With DFT (PBEsol), we obtain for ordered Hf1.5Zr0.5Mo3Cr (space group R3m, rhombohedral) a calculated bandgap energy of 0.00 eV.